Simulation summary

HSE06 ΔSCF on r2SCAN+rVV10 geometries run on bare m-HfO2(-111) surface, surface O atom (bonded to 3 Hf, and to Si of the adsorbate; 0.5 Å below the adsorbate-free surface's top heavy atom) beside intact adsorbed Si(OEt)4, coverage 0.76 per nm² (remark: its lab check passed, but had no case like this) finished: O 1s binding energy (referenced to the vacuum level of the adsorbate-free surface, calibrated to one measured line) = 536.26 eV, binding energy offset of the oxygen 1s photoemission peak from the substrate's own peak = 0.78 eV
HSE06 ΔSCF on r2SCAN+rVV10 geometries run on silanol-terminated SiO2 (α-cristobalite, (101) face) with 4.9 single ≡Si–OH sites per nm², surface O atom (bonded to H and Si, and to Al of the adsorbate; donating an H bond to O; level with the adsorbate-free surface's top heavy atom) beside the adsorbed product of the step O-AlMeCl* + O3 → O-AlCl(CH2-OOOH)* (earlier: AlMe2Cl monomer binds at O-H and loses Me as CH4), coverage 0.61 per nm² (remark: its lab check passed, but had no case like this; the product may have lower forms) finished: O 1s binding energy (referenced to the vacuum level of the adsorbate-free surface, calibrated to one measured line) = 539.39 eV, binding energy offset of the oxygen 1s photoemission peak from the substrate's own peak = 1.43 eV
HSE06 ΔSCF on r2SCAN+rVV10 geometries run on hydroxylated wurtzite ZnO(0001) (5.6 bridging OH/nm²), O atom (in C2H7InNO; bonded to H and In) of the adsorbed product of the step O-In(NMe2)2* + H2O → O-In(NMe2)(OH)* + HNMe2 (earlier: In(NMe2)3 monomer binds at O-H and loses NMe2 as HNMe2), coverage 0.92 per nm² (remark: its lab check passed, but had no case like this; the slab has an unscreened polarization field; the slab's own field lowers the top's lines by roughly 0.2 eV against the substrate's; the product may have lower forms) finished: O 1s binding energy (referenced to the vacuum level of the adsorbate-free surface, calibrated to one measured line) = 534.08 eV, binding energy offset of the oxygen 1s photoemission peak from the substrate's own peak = 0.97 eV